Calculated properties

Ti₂SrBaO₆ (space group P4/mmm), (001) in-plane biaxial strain of -0.8% | rigid-ion Morse (force field) | strain-induced change in total energy: 1.153 meV atom⁻¹ | avg. in-plane stress (+ = tension): -1.930 GPa
Na₄Si₃Ge (space group Pmm2), (010) in-plane biaxial strain of -0.5% | PET-OMAD-S (machine-learned potential) | strain-induced change in total energy: 0.319 meV atom⁻¹ | avg. in-plane stress (+ = tension): -0.431 GPa
Hg₅MgSeTe₅ (space group P3m1), -2.25% [11̄00] uniaxial strain, lateral dimensions fixed | PET-OMAD-S+D3(BJ) (machine-learned potential) | strain-induced change in total energy: 3.282 meV atom⁻¹ | σ_uniaxial (tensile > 0): -1.489 GPa
Zn₃SeTe₂ (space group C222), (001) in-plane biaxial strain of +0.75% | MACE-MPA-0 (machine-learned potential) | strain-induced change in total energy: 0.609 meV atom⁻¹ | avg. in-plane stress (+ = tension): 0.519 GPa